{"compound": "BaNi2As2O8", "space_group": "R-3", "system": "fixed BaNi2P2O8 cell", "method": "PBEsol", "net magnetic moment [μB/atom]": 0.00}